DFT results

- one Zr atom filling a single Co vacancy 4.3 Å beneath the Co/Si-terminated (100) facet of CoSi: r2SCAN+rVV10 on rescaled rev-vdW-DF2 geometries (remark: the same calculation in rev-vdW-DF2 missed its lab check on pure metals; the slab may have a lower magnetic state; the clean slab may be magnetic) substitution energy (Zr taken from solid Zr, Co returned to ferromagnetic solid Co) 3.25 eV